Relaxed structures from a DFT study of Cu substituting for Sc at the coincidence interface of Al3Sc(111) with Ta-terminated WC-type TaN(0001)

They can include metastable forms and reference structures, such as a clean host or a free molecule. Learned potentials proposed many of the starting structures, and made any amorphous part.

A periodic cell (Al54CuN36Sc17Ta48), relaxed in r2SCAN with the first 36 atoms held:
156
Lattice="8.6688 5.0049 0 -8.6688 5.0049 0 -2.8896 1.6683 25.4146" pbc="T T T"
N -4.333 2.505 21.137
N -1.443 2.498 21.141
N -8.674 5.012 21.141
N -5.771 5.012 21.141
N -2.895 5.012 21.141
N 0.008 5.012 21.141
N 2.885 5.012 21.141
N -7.223 7.51 21.137
N -4.333 7.503 21.141
N -1.443 7.51 21.137
N 1.446 7.503 21.141
N -2.881 10.017 21.141
Ta -5.78 3.341 22.597
Ta -2.886 3.341 22.597
Ta -0.001 3.341 22.597
Ta -10.112 5.842 22.645
Ta -7.223 5.839 22.597
Ta -4.333 5.842 22.645
Ta -1.443 5.839 22.597
Ta 1.446 5.842 22.645
Ta 4.336 5.839 22.597
Ta -5.775 8.346 22.597
Ta -2.89 8.346 22.597
Ta 0.004 8.346 22.597
Al -1.443 2.571 24.921
Al -8.611 4.975 24.921
Al -5.834 4.975 24.921
Al -2.831 4.975 24.921
Al -0.055 4.975 24.921
Al 2.948 4.975 24.921
Al -4.333 7.576 24.921
Al 1.446 7.576 24.921
Al -2.945 9.98 24.921
Sc -4.333 2.505 25.113
Sc -7.223 7.51 25.113
Sc -1.443 7.51 25.113
Al -2.906 1.682 1.991
Al 0.02 1.682 1.995
Sc -7.223 4.172 1.962
Al -4.333 4.151 1.992
Sc -1.445 4.173 1.962
Al 1.446 4.151 1.995
Sc 4.336 4.174 1.963
Al -5.796 6.687 1.995
Al -2.871 6.686 1.992
Al -0.017 6.687 1.992
Al 2.909 6.686 1.992
Al -1.444 9.156 1.992
Sc -4.332 2.505 4.347
Sc -1.443 7.51 4.347
Al -1.443 2.511 4.367
Sc 1.447 2.505 4.366
Al -8.662 5.005 4.368
Al -5.782 5.005 4.368
Al -2.883 5.005 4.364
Al -0.003 5.005 4.368
Al 2.897 5.005 4.368
Al 5.777 5.005 4.364
Al -4.333 7.516 4.367
Al 1.447 7.515 4.364
Sc -1.438 0.84 6.729
Al -5.778 3.342 6.732
Al -2.886 3.34 6.732
Sc -4.336 5.846 6.728
Al -1.441 5.842 6.732
Sc 1.448 5.837 6.728
Al 4.337 5.842 6.731
Al -2.888 8.345 6.732
Al 0.003 8.346 6.732
Al 0.006 3.338 6.757
Al 2.889 3.338 6.757
Al -7.222 5.847 6.757
Al -2.849 1.668 9.092
Al -4.347 4.211 9.094
Sc -1.47 4.192 9.115
Sc 4.366 4.192 9.114
Al 0.025 6.646 9.094
Al 2.872 6.647 9.091
Al -2.924 6.674 9.092
Sc 1.448 9.149 9.115
Al -1.426 9.216 9.094
Al 0.033 1.69 9.156
Al 1.448 4.14 9.157
Al -5.806 6.696 9.157
Sc -4.331 2.507 11.365
Sc -1.442 7.512 11.366
Cu 1.444 2.502 11.515
Al -1.378 2.519 11.584
Al 0.023 4.949 11.585
Al 2.871 4.948 11.586
Al -2.843 4.984 11.582
Al 5.737 4.983 11.582
Al -8.626 5.058 11.584
Al -5.817 5.058 11.585
Al -4.395 7.524 11.585
Al 1.447 7.563 11.582
Ta -4.312 5.831 13.836
Ta 1.446 5.867 13.836
Ta -1.463 10.836 13.835
Ta -2.877 3.329 13.903
Ta 0.02 3.33 13.905
Ta -5.773 3.355 13.903
Ta -1.428 5.84 13.903
Ta 4.322 5.84 13.903
Ta -7.222 5.864 13.906
Ta -5.795 8.335 13.905
Ta -2.898 8.334 13.903
Ta -0.002 8.36 13.903
N -4.333 2.506 15.363
N -1.438 2.5 15.355
N -8.67 5.016 15.355
N -5.774 5.016 15.355
N -2.885 5.007 15.353
N 0.009 5.008 15.355
N 2.884 5.008 15.354
N -7.222 7.511 15.383
N -4.337 7.505 15.354
N -1.443 7.511 15.363
N 1.447 7.515 15.353
N -2.891 10.012 15.353
Ta -5.777 3.341 16.796
Ta -2.887 3.339 16.796
Ta 0.002 3.34 16.797
Ta -10.113 5.842 16.789
Ta -7.222 5.842 16.798
Ta -4.332 5.842 16.789
Ta -1.442 5.843 16.796
Ta 1.447 5.843 16.789
Ta 4.335 5.843 16.796
Ta -5.777 8.345 16.797
Ta -2.888 8.344 16.796
Ta 0.001 8.346 16.796
N -4.333 2.506 18.249
N -1.443 2.503 18.248
N -8.669 5.01 18.249
N -5.775 5.01 18.249
N -2.889 5.01 18.247
N 0.004 5.01 18.249
N 2.889 5.01 18.248
N -4.333 7.508 18.248
N -1.443 7.511 18.249
N 1.447 7.509 18.247
N -2.886 10.014 18.247
N -7.222 7.511 18.252
Ta -5.778 3.34 19.7
Ta -2.888 3.34 19.7
Ta 0.002 3.34 19.701
Ta -10.112 5.842 19.705
Ta -7.222 5.842 19.701
Ta -4.333 5.842 19.705
Ta -1.443 5.842 19.7
Ta 1.447 5.843 19.705
Ta 4.336 5.842 19.7
Ta -5.778 8.345 19.701
Ta -2.888 8.345 19.7
Ta 0.002 8.345 19.7

A periodic cell (Al54CuN36Sc17Ta48), relaxed in r2SCAN with the first 36 atoms held:
156
Lattice="8.6688 5.0049 0 -8.6688 5.0049 0 -2.8896 1.6683 25.4146" pbc="T T T"
N -4.333 2.505 21.137
N -1.443 2.498 21.141
N -8.674 5.012 21.141
N -5.771 5.012 21.141
N -2.895 5.012 21.141
N 0.008 5.012 21.141
N 2.885 5.012 21.141
N -7.223 7.51 21.137
N -4.333 7.503 21.141
N -1.443 7.51 21.137
N 1.446 7.503 21.141
N -2.881 10.017 21.141
Ta -5.78 3.341 22.597
Ta -2.886 3.341 22.597
Ta -0.001 3.341 22.597
Ta -10.112 5.842 22.645
Ta -7.223 5.839 22.597
Ta -4.333 5.842 22.645
Ta -1.443 5.839 22.597
Ta 1.446 5.842 22.645
Ta 4.336 5.839 22.597
Ta -5.775 8.346 22.597
Ta -2.89 8.346 22.597
Ta 0.004 8.346 22.597
Al -1.443 2.571 24.921
Al -8.611 4.975 24.921
Al -5.834 4.975 24.921
Al -2.831 4.975 24.921
Al -0.055 4.975 24.921
Al 2.948 4.975 24.921
Al -4.333 7.576 24.921
Al 1.446 7.576 24.921
Al -2.945 9.98 24.921
Sc -4.333 2.505 25.113
Sc -7.223 7.51 25.113
Sc -1.443 7.51 25.113
Al -2.907 1.683 1.988
Al 0.017 1.683 1.988
Sc -7.225 4.174 1.959
Al -4.334 4.153 1.987
Sc -1.445 4.175 1.978
Al 1.444 4.153 1.989
Sc 4.334 4.174 1.96
Al -5.8 6.689 1.982
Al -2.872 6.687 1.988
Al -0.017 6.687 1.987
Al 2.909 6.688 1.981
Al -1.445 9.155 1.982
Sc -4.338 2.506 4.332
Sc 1.446 2.507 4.337
Sc -1.445 7.513 4.332
Al -1.446 2.508 4.37
Al -8.662 5.009 4.359
Al -5.782 5.005 4.356
Al -2.89 5.01 4.368
Al -0.001 5.01 4.371
Al 2.894 5.004 4.359
Al 5.773 5.009 4.357
Al -4.332 7.518 4.356
Al 1.442 7.517 4.356
Al -5.766 3.35 6.726
Al 2.879 3.35 6.727
Sc 7.226 5.812 6.707
Al -7.235 5.851 6.726
Sc -4.361 5.861 6.708
Sc 1.477 5.862 6.706
Al 4.353 5.852 6.726
Al -2.891 8.331 6.728
Al 0.002 8.327 6.725
Al -2.852 3.37 6.769
Al -0.049 3.373 6.782
Al -1.448 5.798 6.767
Al -0.023 1.691 9.056
Al -2.821 1.753 9.067
Sc -7.22 4.171 9.109
Al -4.235 4.196 9.069
Al 1.418 4.194 9.063
Sc 4.342 4.183 9.111
Al -2.856 6.591 9.068
Al -0.03 6.58 9.071
Al -5.743 6.66 9.083
Al 2.868 6.665 9.083
Al -1.442 9.215 9.085
Cu -1.123 3.997 9.522
Sc 1.467 2.497 11.353
Sc -1.442 7.537 11.36
Sc 4.315 7.501 11.361
Al -2.84 4.982 11.545
Al -1.447 2.533 11.592
Al -8.632 4.999 11.578
Al -5.793 4.992 11.575
Al -0.018 5.002 11.59
Al 2.919 4.988 11.577
Al 5.756 5.001 11.576
Al -4.324 7.535 11.573
Al 1.443 7.541 11.574
Ta -4.334 5.843 13.83
Ta 1.454 5.846 13.833
Ta -1.442 10.841 13.833
Ta -5.775 3.345 13.913
Ta -2.884 3.343 13.897
Ta 0.002 3.341 13.903
Ta -7.224 5.842 13.914
Ta -1.443 5.839 13.897
Ta 4.341 5.843 13.914
Ta -5.776 8.348 13.914
Ta -2.889 8.342 13.913
Ta 0.005 8.342 13.914
N -4.33 2.507 15.372
N -1.442 2.5 15.356
N -8.671 5.009 15.361
N -5.773 5.012 15.36
N -2.891 5.011 15.356
N 0.007 5.012 15.356
N 2.889 5.011 15.361
N -7.223 7.511 15.374
N -4.333 7.506 15.36
N -1.443 7.508 15.372
N 1.449 7.506 15.361
N -2.882 10.015 15.361
Ta -5.776 3.34 16.8
Ta -2.886 3.34 16.797
Ta 0.002 3.34 16.797
Ta -10.111 5.843 16.791
Ta -7.222 5.843 16.8
Ta -4.331 5.842 16.79
Ta -1.442 5.841 16.797
Ta 1.447 5.842 16.791
Ta 4.337 5.843 16.8
Ta -5.778 8.345 16.8
Ta -2.886 8.344 16.8
Ta 0.002 8.344 16.8
N -1.443 2.503 18.25
N -2.89 5.01 18.25
N 0.005 5.01 18.25
N -4.332 2.506 18.252
N -8.669 5.01 18.251
N -5.774 5.01 18.251
N 2.889 5.01 18.251
N -7.222 7.511 18.252
N -4.332 7.508 18.25
N -1.443 7.51 18.252
N 1.447 7.508 18.251
N -2.885 10.015 18.251
Ta -5.777 3.34 19.701
Ta -2.888 3.34 19.701
Ta 0.002 3.34 19.701
Ta -10.112 5.843 19.706
Ta -7.222 5.842 19.701
Ta -4.332 5.842 19.706
Ta -1.443 5.842 19.7
Ta 1.447 5.842 19.706
Ta 4.336 5.842 19.701
Ta -5.777 8.345 19.701
Ta -2.888 8.345 19.701
Ta 0.002 8.345 19.701

A slab (Al54CuN36Sc17Ta48), relaxed in r2SCAN with the first 36 atoms held:
156
Lattice="8.6688 5.0049 0 -8.6688 5.0049 0 0 0 36.1" pbc="T T F"
N -0.005 0.007 13.74
N -4.333 2.506 13.737
N -1.443 2.498 13.74
N 1.446 2.506 13.737
N -5.771 5.012 13.74
N -2.895 5.012 13.74
N 0.008 5.012 13.74
N 2.885 5.012 13.74
N 5.788 5.012 13.74
N -4.333 7.503 13.74
N -1.443 7.511 13.737
N 1.446 7.503 13.74
Ta -1.443 0.837 15.244
Ta 1.446 0.835 15.197
Ta -5.78 3.341 15.197
Ta -2.886 3.341 15.197
Ta -0.001 3.341 15.197
Ta 2.894 3.341 15.197
Ta 5.779 3.341 15.197
Ta -4.333 5.842 15.244
Ta -1.443 5.84 15.197
Ta 1.447 5.842 15.244
Ta 4.336 5.84 15.197
Ta 0.004 8.346 15.197
Al -1.443 2.571 17.52
Al 4.336 2.571 17.52
Al -8.611 4.976 17.52
Al -5.834 4.976 17.52
Al -2.831 4.976 17.52
Al -0.055 4.976 17.52
Al 2.948 4.976 17.52
Al 5.724 4.976 17.52
Al 1.446 7.576 17.52
Sc -4.333 2.506 17.713
Sc 1.446 2.506 17.713
Sc -1.443 7.511 17.713
Cu 1.446 2.506 4.535
Ta -1.439 0.841 6.489
Ta -2.891 3.345 6.499
Ta 5.783 3.346 6.5
Ta -0.022 3.354 6.496
Ta 2.915 3.354 6.496
Ta -7.223 5.815 6.496
Ta -4.338 5.846 6.49
Ta -1.449 5.843 6.499
Ta 1.446 5.837 6.49
Ta 4.341 5.843 6.499
Ta 0.004 8.34 6.5
Ta 2.888 8.34 6.5
N -4.333 2.506 7.974
N -1.452 2.506 7.973
N 1.446 2.506 7.959
N -5.773 5.001 7.973
N -2.893 5.011 7.97
N -0.003 5.016 7.973
N 2.895 5.016 7.973
N 5.785 5.011 7.97
N -4.324 7.511 7.973
N -1.443 7.511 7.974
N 1.446 7.506 7.97
N -0.003 10.006 7.973
Ta -1.443 0.838 9.396
Ta 1.446 0.838 9.394
Ta -5.778 3.339 9.398
Ta -2.889 3.341 9.398
Ta 0.002 3.34 9.394
Ta 2.891 3.34 9.394
Ta 5.781 3.341 9.398
Ta -4.334 5.843 9.396
Ta -1.444 5.843 9.398
Ta 1.446 5.842 9.396
Ta 4.337 5.843 9.398
Ta 0.002 8.344 9.398
N 1.446 2.506 10.848
N 0.001 0.004 10.851
N -4.333 2.506 10.852
N -1.443 2.505 10.851
N 4.335 2.505 10.851
N -5.777 5.009 10.851
N -2.89 5.01 10.852
N 0.003 5.009 10.851
N 2.89 5.009 10.851
N 5.782 5.009 10.852
N -1.443 7.511 10.852
N 1.446 7.509 10.852
Ta -1.443 0.838 12.307
Ta 1.446 0.838 12.3
Ta -5.778 3.34 12.302
Ta -2.888 3.34 12.302
Ta 0.002 3.34 12.3
Ta 2.891 3.34 12.3
Ta 5.781 3.34 12.302
Ta -4.333 5.843 12.307
Ta -1.444 5.843 12.302
Ta 1.446 5.842 12.307
Ta 4.336 5.843 12.302
Ta 0.002 8.345 12.302
Sc -1.444 0.837 19.963
Al -5.795 3.351 20.003
Al -2.87 3.352 20.003
Al -0.017 3.351 20.005
Al 2.91 3.352 20.002
Al 5.763 3.351 20.003
Al -7.223 5.819 20
Sc -4.332 5.843 19.962
Al -1.444 5.819 20.003
Sc 1.446 5.842 19.962
Al 4.336 5.819 20
Al 0.019 8.357 20.002
Al -2.888 1.673 22.371
Al -0.004 1.672 22.372
Al 2.892 1.672 22.369
Sc -7.224 4.176 22.351
Al -4.334 4.18 22.37
Sc -1.445 4.175 22.358
Al 1.444 4.18 22.371
Sc 4.334 4.176 22.352
Al 7.224 4.18 22.368
Al -2.891 6.676 22.371
Al 0.001 6.677 22.37
Al 2.886 6.678 22.369
Al 0.002 0.012 24.721
Sc -4.331 2.514 24.75
Al -1.447 2.513 24.737
Sc 1.438 2.514 24.749
Al 4.338 2.509 24.723
Al -5.777 5.008 24.72
Al -2.888 5.011 24.736
Al -0.003 5.01 24.736
Al 2.885 5.007 24.723
Al 5.775 5.016 24.722
Al 1.438 7.515 24.722
Sc -1.447 7.508 24.752
Sc 7.22 5.835 27.049
Sc -4.35 5.856 27.049
Sc 1.452 5.857 27.049
Al 1.435 0.877 27.118
Al -5.755 3.338 27.121
Al 2.856 3.336 27.123
Al 4.335 5.881 27.12
Al -2.873 8.333 27.123
Al -0.026 8.332 27.121
Al -2.869 3.361 27.241
Al -0.029 3.361 27.236
Al -1.448 5.821 27.241
Sc -7.231 4.188 29.411
Sc 4.327 4.187 29.414
Al 0.082 1.69 29.474
Al -4.381 4.11 29.477
Al 1.477 4.109 29.478
Al 5.684 6.69 29.478
Al -2.853 6.761 29.481
Al -0.048 6.763 29.479
Al 2.893 1.679 29.583
Al 7.218 4.198 29.584
Al 2.872 6.685 29.584

A slab (Al54CuN36Sc17Ta48), relaxed in r2SCAN with the first 36 atoms held:
156
Lattice="8.6688 5.0049 0 -8.6688 5.0049 0 0 0 36.1" pbc="T T F"
N -0.005 0.007 13.74
N -4.333 2.506 13.737
N -1.443 2.498 13.74
N 1.446 2.506 13.737
N -5.771 5.012 13.74
N -2.895 5.012 13.74
N 0.008 5.012 13.74
N 2.885 5.012 13.74
N 5.788 5.012 13.74
N -4.333 7.503 13.74
N -1.443 7.511 13.737
N 1.446 7.503 13.74
Ta -1.443 0.837 15.244
Ta 1.446 0.835 15.197
Ta -5.78 3.341 15.197
Ta -2.886 3.341 15.197
Ta -0.001 3.341 15.197
Ta 2.894 3.341 15.197
Ta 5.779 3.341 15.197
Ta -4.333 5.842 15.244
Ta -1.443 5.84 15.197
Ta 1.447 5.842 15.244
Ta 4.336 5.84 15.197
Ta 0.004 8.346 15.197
Al -1.443 2.571 17.52
Al 4.336 2.571 17.52
Al -8.611 4.976 17.52
Al -5.834 4.976 17.52
Al -2.831 4.976 17.52
Al -0.055 4.976 17.52
Al 2.948 4.976 17.52
Al 5.724 4.976 17.52
Al 1.446 7.576 17.52
Sc -4.333 2.506 17.713
Sc 1.446 2.506 17.713
Sc -1.443 7.511 17.713
Ta -1.444 0.838 6.499
Ta 1.446 0.838 6.499
Ta -5.778 3.34 6.499
Ta -2.888 3.34 6.499
Ta 0.001 3.34 6.499
Ta 2.891 3.34 6.499
Ta 5.78 3.34 6.499
Ta -4.333 5.843 6.499
Ta -1.444 5.843 6.499
Ta 1.446 5.843 6.499
Ta 4.336 5.843 6.499
Ta 0.001 8.345 6.499
N 0.001 0.004 7.973
N -4.333 2.506 7.973
N -1.443 2.506 7.973
N 1.446 2.506 7.973
N 4.336 2.506 7.973
N -5.778 5.009 7.973
N -2.888 5.009 7.973
N 0.001 5.009 7.973
N 2.891 5.009 7.973
N 5.781 5.009 7.973
N -1.443 7.511 7.973
N 1.446 7.511 7.973
Ta -1.443 0.838 9.396
Ta 1.446 0.838 9.396
Ta -5.778 3.34 9.396
Ta -2.888 3.34 9.396
Ta 0.001 3.34 9.396
Ta 2.891 3.34 9.396
Ta 5.781 3.34 9.396
Ta -4.333 5.843 9.396
Ta -1.443 5.843 9.396
Ta 1.446 5.843 9.396
Ta 4.336 5.843 9.396
Ta 0.001 8.345 9.396
N 0 0.004 10.851
N -4.333 2.506 10.851
N -1.443 2.505 10.851
N 1.446 2.506 10.851
N 4.336 2.505 10.851
N -5.777 5.009 10.851
N -2.889 5.009 10.851
N 0.002 5.009 10.851
N 2.89 5.009 10.852
N 5.782 5.009 10.851
N -1.443 7.511 10.851
N 1.446 7.51 10.851
Ta -1.443 0.838 12.307
Ta 1.446 0.838 12.302
Ta -5.778 3.34 12.302
Ta -2.888 3.34 12.301
Ta 0.002 3.34 12.302
Ta 2.891 3.34 12.302
Ta 5.781 3.34 12.302
Ta -4.333 5.843 12.307
Ta -1.444 5.843 12.301
Ta 1.446 5.843 12.307
Ta 4.336 5.843 12.301
Ta 0.001 8.345 12.301
Sc -1.444 0.838 19.962
Al -5.795 3.351 20.004
Al -2.871 3.352 20.004
Al -0.016 3.351 20.004
Al 2.911 3.353 20.001
Al 5.764 3.351 20.004
Al -7.223 5.819 20.001
Sc -4.332 5.843 19.962
Al -1.443 5.821 20.003
Sc 1.446 5.842 19.962
Al 4.336 5.821 20.002
Al 0.019 8.357 20.003
Al -2.89 1.674 22.37
Al -0.003 1.672 22.37
Al 2.893 1.672 22.366
Sc -7.222 4.177 22.354
Al -4.334 4.178 22.369
Sc -1.445 4.176 22.365
Al 1.447 4.181 22.369
Sc 4.335 4.177 22.354
Al 7.225 4.181 22.366
Al -2.89 6.679 22.37
Al 0.003 6.68 22.369
Al 2.887 6.679 22.369
Al 0.003 0.009 24.722
Al -1.445 2.513 24.744
Sc 1.443 2.514 24.739
Al 4.336 2.515 24.726
Al -5.779 5.009 24.725
Al -2.887 5.013 24.744
Al 0 5.013 24.736
Al 2.89 5.013 24.727
Al 5.776 5.017 24.725
Sc -1.445 7.513 24.743
Al 1.444 7.518 24.726
Sc -4.328 2.518 24.752
Sc -4.378 5.869 27.049
Al 1.421 0.883 27.131
Al -5.749 3.34 27.137
Al 2.847 3.342 27.133
Sc 7.218 5.807 27.05
Sc 1.47 5.869 27.055
Al 4.342 5.888 27.138
Al -2.874 8.321 27.134
Al -0.027 8.321 27.133
Al 0.005 3.333 27.151
Al -2.872 3.36 27.242
Al -1.455 5.863 27.158
Cu -1.121 4.36 29.198
Sc -7.252 4.189 29.418
Sc 4.32 4.171 29.42
Al -0.005 1.746 29.5
Al -4.356 4.13 29.496
Al 1.448 4.148 29.549
Al -2.849 6.662 29.506
Al -0.036 6.71 29.549
Al 5.72 6.703 29.502
Al 2.842 1.695 29.575
Al 2.901 6.702 29.597
Al -1.465 9.15 29.575

A slab (Al54CuN36Sc17Ta48), relaxed in r2SCAN with the first 36 atoms held:
156
Lattice="8.6688 5.0049 0 -8.6688 5.0049 0 0 0 36.1" pbc="T T F"
N -0.005 0.007 13.74
N -4.333 2.506 13.737
N -1.443 2.498 13.74
N 1.446 2.506 13.737
N -5.771 5.012 13.74
N -2.895 5.012 13.74
N 0.008 5.012 13.74
N 2.885 5.012 13.74
N 5.788 5.012 13.74
N -4.333 7.503 13.74
N -1.443 7.511 13.737
N 1.446 7.503 13.74
Ta -1.443 0.837 15.244
Ta 1.446 0.835 15.197
Ta -5.78 3.341 15.197
Ta -2.886 3.341 15.197
Ta -0.001 3.341 15.197
Ta 2.894 3.341 15.197
Ta 5.779 3.341 15.197
Ta -4.333 5.842 15.244
Ta -1.443 5.84 15.197
Ta 1.447 5.842 15.244
Ta 4.336 5.84 15.197
Ta 0.004 8.346 15.197
Al -1.443 2.571 17.52
Al 4.336 2.571 17.52
Al -8.611 4.976 17.52
Al -5.834 4.976 17.52
Al -2.831 4.976 17.52
Al -0.055 4.976 17.52
Al 2.948 4.976 17.52
Al 5.724 4.976 17.52
Al 1.446 7.576 17.52
Sc -4.333 2.506 17.713
Sc 1.446 2.506 17.713
Sc -1.443 7.511 17.713
Ta -1.444 0.838 6.499
Ta 1.446 0.838 6.499
Ta -5.778 3.34 6.499
Ta -2.888 3.34 6.499
Ta 0.001 3.34 6.499
Ta 2.891 3.34 6.499
Ta 5.78 3.34 6.499
Ta -4.333 5.843 6.499
Ta -1.444 5.843 6.499
Ta 1.446 5.843 6.499
Ta 4.336 5.843 6.499
Ta 0.001 8.345 6.499
N 0.001 0.004 7.973
N -4.333 2.506 7.973
N -1.443 2.506 7.973
N 1.446 2.506 7.973
N 4.336 2.506 7.973
N -5.778 5.009 7.973
N -2.888 5.009 7.973
N 0.001 5.009 7.973
N 2.891 5.009 7.973
N 5.781 5.009 7.973
N -1.443 7.511 7.973
N 1.446 7.511 7.973
Ta -1.443 0.838 9.396
Ta 1.446 0.838 9.396
Ta -5.778 3.34 9.396
Ta -2.888 3.34 9.396
Ta 0.001 3.34 9.396
Ta 2.891 3.34 9.396
Ta 5.781 3.34 9.396
Ta -4.333 5.843 9.396
Ta -1.443 5.843 9.396
Ta 1.446 5.843 9.396
Ta 4.336 5.843 9.396
Ta 0.001 8.345 9.396
N 0 0.004 10.851
N -4.333 2.506 10.851
N -1.443 2.505 10.851
N 1.446 2.506 10.851
N 4.336 2.505 10.851
N -5.777 5.009 10.851
N -2.889 5.009 10.851
N 0.002 5.009 10.851
N 2.89 5.009 10.852
N 5.782 5.009 10.851
N -1.443 7.511 10.851
N 1.446 7.51 10.851
Ta -1.443 0.838 12.307
Ta 1.446 0.838 12.301
Ta -5.778 3.34 12.302
Ta -2.888 3.34 12.301
Ta 0.002 3.34 12.301
Ta 2.891 3.34 12.302
Ta 5.781 3.34 12.302
Ta -4.333 5.843 12.307
Ta -1.444 5.843 12.301
Ta 1.446 5.843 12.307
Ta 4.336 5.843 12.301
Ta 0.001 8.345 12.301
Sc -1.444 0.838 19.962
Al -5.796 3.35 20.003
Al -2.871 3.351 20.004
Al -0.016 3.35 20.004
Al 2.91 3.351 20.002
Al 5.764 3.35 20.005
Al -7.223 5.818 20.001
Sc -4.332 5.842 19.962
Al -1.444 5.821 20.003
Sc 1.446 5.841 19.961
Al 4.336 5.818 20.001
Al 0.018 8.356 20.005
Al -2.889 1.67 22.369
Al -0.004 1.669 22.37
Al 2.893 1.67 22.366
Sc -7.224 4.174 22.354
Al -4.335 4.178 22.368
Sc -1.445 4.176 22.364
Al 1.445 4.179 22.369
Sc 4.333 4.174 22.354
Al 7.224 4.178 22.369
Al -2.889 6.679 22.37
Al -0.001 6.679 22.37
Al 2.884 6.676 22.366
Al -0.002 0.006 24.724
Sc -4.335 2.51 24.74
Al -1.447 2.508 24.736
Sc 1.442 2.509 24.739
Al 4.337 2.511 24.727
Al -5.782 5.008 24.722
Al -2.889 5.009 24.743
Al -0.003 5.008 24.744
Al 2.889 5.008 24.725
Al 5.778 5.011 24.725
Al 1.439 7.516 24.726
Sc -1.447 7.503 24.756
Sc -4.374 5.874 27.049
Sc 1.476 5.875 27.049
Al 1.426 0.882 27.13
Al -5.744 3.347 27.132
Al 2.846 3.345 27.136
Sc 7.22 5.816 27.054
Al 4.345 5.887 27.133
Al -2.87 8.328 27.14
Al -0.028 8.325 27.14
Al -2.911 3.346 27.156
Al 0.014 3.344 27.151
Al -1.447 5.822 27.244
Cu -1.441 3.796 29.193
Sc -7.217 4.203 29.417
Sc 4.317 4.204 29.423
Al 0.035 1.693 29.548
Al -4.289 4.154 29.499
Al 1.388 4.154 29.503
Al -2.859 6.731 29.504
Al -0.038 6.727 29.502
Al -2.932 1.694 29.552
Al 2.856 1.717 29.576
Al 2.913 6.723 29.576
Al -1.449 9.171 29.596

A slab (Al54CuN36Sc17Ta48), relaxed in r2SCAN with the first 36 atoms held:
156
Lattice="8.6688 5.0049 0 -8.6688 5.0049 0 0 0 36.1" pbc="T T F"
N -0.005 0.007 13.74
N -4.333 2.506 13.737
N -1.443 2.498 13.74
N 1.446 2.506 13.737
N -5.771 5.012 13.74
N -2.895 5.012 13.74
N 0.008 5.012 13.74
N 2.885 5.012 13.74
N 5.788 5.012 13.74
N -4.333 7.503 13.74
N -1.443 7.511 13.737
N 1.446 7.503 13.74
Ta -1.443 0.837 15.244
Ta 1.446 0.835 15.197
Ta -5.78 3.341 15.197
Ta -2.886 3.341 15.197
Ta -0.001 3.341 15.197
Ta 2.894 3.341 15.197
Ta 5.779 3.341 15.197
Ta -4.333 5.842 15.244
Ta -1.443 5.84 15.197
Ta 1.447 5.842 15.244
Ta 4.336 5.84 15.197
Ta 0.004 8.346 15.197
Al -1.443 2.571 17.52
Al 4.336 2.571 17.52
Al -8.611 4.976 17.52
Al -5.834 4.976 17.52
Al -2.831 4.976 17.52
Al -0.055 4.976 17.52
Al 2.948 4.976 17.52
Al 5.724 4.976 17.52
Al 1.446 7.576 17.52
Sc -4.333 2.506 17.713
Sc 1.446 2.506 17.713
Sc -1.443 7.511 17.713
Ta -1.444 0.838 6.499
Ta 1.446 0.838 6.499
Ta -5.778 3.34 6.499
Ta -2.888 3.34 6.499
Ta 0.001 3.34 6.499
Ta 2.891 3.34 6.499
Ta 5.78 3.34 6.499
Ta -4.333 5.843 6.499
Ta -1.444 5.843 6.499
Ta 1.446 5.843 6.499
Ta 4.336 5.843 6.499
Ta 0.001 8.345 6.499
N 0.001 0.004 7.973
N -4.333 2.506 7.973
N -1.443 2.506 7.973
N 1.446 2.506 7.973
N 4.336 2.506 7.973
N -5.778 5.009 7.973
N -2.888 5.009 7.973
N 0.001 5.009 7.973
N 2.891 5.009 7.973
N 5.781 5.009 7.973
N -1.443 7.511 7.973
N 1.446 7.511 7.973
Ta -1.443 0.838 9.396
Ta 1.446 0.838 9.396
Ta -5.778 3.34 9.396
Ta -2.888 3.34 9.396
Ta 0.001 3.34 9.396
Ta 2.891 3.34 9.396
Ta 5.781 3.34 9.396
Ta -4.333 5.843 9.396
Ta -1.443 5.843 9.396
Ta 1.446 5.843 9.396
Ta 4.336 5.843 9.396
Ta 0.001 8.345 9.396
N 0.001 0.004 10.851
N -4.333 2.506 10.851
N -1.443 2.505 10.851
N 1.446 2.506 10.851
N 4.336 2.505 10.851
N -5.777 5.009 10.851
N -2.889 5.009 10.851
N 0.002 5.009 10.851
N 2.89 5.009 10.852
N 5.782 5.009 10.851
N -1.443 7.511 10.851
N 1.446 7.51 10.851
Ta -1.443 0.838 12.307
Ta 1.446 0.838 12.301
Ta -5.778 3.34 12.302
Ta -2.888 3.34 12.301
Ta 0.002 3.34 12.302
Ta 2.891 3.34 12.302
Ta 5.781 3.34 12.302
Ta -4.333 5.843 12.307
Ta -1.444 5.843 12.301
Ta 1.446 5.843 12.307
Ta 4.336 5.843 12.301
Ta 0.001 8.345 12.301
Sc -1.443 0.839 19.965
Al -5.797 3.352 20.002
Al -2.87 3.353 20.001
Al -0.016 3.351 19.998
Al 2.911 3.354 20
Al 5.762 3.353 20.002
Al -7.223 5.817 19.998
Sc -4.333 5.843 19.989
Al -1.445 5.818 19.998
Sc 1.446 5.843 19.964
Al 4.336 5.82 19.998
Al 0.018 8.357 19.998
Sc -7.226 4.177 22.347
Sc -1.445 4.177 22.346
Sc 4.334 4.176 22.347
Al -2.888 1.676 22.367
Al -0.004 1.67 22.368
Al -4.336 4.186 22.388
Al 1.447 4.183 22.366
Al 7.221 4.183 22.366
Al -5.773 6.675 22.39
Al -2.898 6.675 22.389
Al 0.001 6.676 22.367
Al 2.885 6.681 22.367
Al 0.015 0.011 24.736
Al -1.46 2.524 24.737
Sc 1.408 2.53 24.721
Al -0.021 5.016 24.734
Al 2.893 4.996 24.736
Al 5.771 4.995 24.737
Sc -1.416 7.535 24.721
Al 1.454 7.529 24.736
Sc 4.331 7.482 24.72
Al -5.749 5.033 24.781
Al -2.922 5.032 24.779
Al -4.337 7.476 24.781
Sc -1.448 0.847 27.057
Al 0.042 3.32 27.121
Al 2.91 3.278 27.113
Al -5.743 3.395 27.113
Al -2.934 3.392 27.111
Cu -4.314 5.812 27.065
Al -7.158 5.865 27.108
Al -1.515 5.867 27.109
Sc 1.436 5.851 27.057
Al 4.328 5.911 27.124
Al -2.921 8.288 27.112
Al -0.054 8.324 27.122
Sc -1.405 4.16 29.42
Sc 4.326 4.236 29.421
Sc 1.393 9.164 29.419
Al -2.92 1.718 29.534
Al 0.033 1.68 29.54
Al -4.342 4.226 29.468
Al 1.462 4.16 29.541
Al -5.745 6.661 29.465
Al -2.936 6.661 29.467
Al -0.046 6.686 29.535
Al 2.902 6.722 29.537
Al -1.473 9.158 29.537
